We ran DFT-LDA on rutile TiO2 with 1 Zn for Ti and 1 interstitial Zn in 8 formula units (lowest arrangement found, stress-free, space group Cm, the ideal rutile cell's axes a ≤ b, single domain at 0 K and fixed strain) (remark: the same calculation in r2SCAN+rVV10 missed its lab check; functionals give different forms of the rutile cell; functionals disagree on whether it's polar; the relaxation didn't fully converge; undoped rutile TiO2 comes out much too soft) and found that its large-signal permittivity along c over ±1 MV/cm is 109, its P_c(E_c = 1 MV/cm) − P_c(0) for a field along c is 9.55 μC/cm² and its charged energy density for a c-axis field of 1 MV/cm is 4.77 J/cm³.